With LDA, we obtain for a neutral Sb vacancy (4-fold site) in CaNiSb2 (P4/nmm) (32-atom cell, from the pure elements) (remark: doubtful: it includes the strain energy of another functional's geometry) an E_form of 2.95 eV.

Calculations on a neutral As interstitial in ordered Ba2AsCl0.5I0.5 (P2/m) (32 atoms per supercell, pure elements as reference) with MACE-MPA-0 (machine-learned potential) yield an E_form of 0.55 eV.

Calculations on a neutral missing S atom in NiPS (Pca21) (24 atoms per supercell, pure elements as reference) with optB88-vdW (remark: doubtful: it includes the strain energy of another functional's geometry) yield an E_form of 2.24 eV.

With GGA-PBEsol, we obtain for neutral antisite Ta on the W sublattice (site 1 of 2) in Ta3W2N5 (Amm2) (50 atoms per supercell, pure elements as reference) an E_form of -2.14 eV.

With TPSS, we obtain for a neutral missing Ca atom in orthorhombic calcium dihydride (in the calcium-rich limit, using a cell of 24 atoms) (remark: doubtful: it includes the strain energy of another functional's geometry) an E_form of 4.16 eV.

Calculations on neutral antisite Zn on the Cr sublattice in BaZnCr2O8 (R-3) (36 atoms per supercell, pure elements as reference) with r2SCAN+rVV10 (remark: doubtful) yield an E_form of 9.40 eV.

Calculations on a neutral missing B atom (next to 1 N) in GaB2NAs2 (P3m1) (54 atoms per supercell, pure elements as reference) with r²SCAN (remark: doubtful) yield an E_form of 2.32 eV.

With PET-MAD-S 1.6 (machine-learned potential), we obtain for neutral antisite Ag on the Sc sublattice in Sc3Ag4Ge2 (P31m) (27 atoms per supercell, pure elements as reference) an E_form of 2.40 eV.

Calculations on a neutral missing Pb atom in Zr5Pb3O (P63/mcm) (36 atoms per supercell, pure elements as reference) with HSE06 (remark: doubtful: it includes the strain energy of another functional's geometry) yield an E_form of 2.91 eV.

With GGA-PBEsol, we obtain for neutral antisite Rb on the K sublattice in Rb2KNbO4 (I-42m) (32 atoms per supercell, pure elements as reference) an E_form of 0.05 eV.

Calculations on a neutral Sr vacancy in Sr2Pd3InGe4 (P-4m2) (30-atom cell, from the pure elements) with r²SCAN yield an E_form of 3.78 eV.

Calculations on a neutral missing S atom (site 1 of 2) in Sc4S3 (Cmmm) (in the scandium-rich limit, using a cell of 28 atoms) with optB88-vdW (remark: doubtful: it includes the strain energy of another functional's geometry) yield an E_form of 0.91 eV.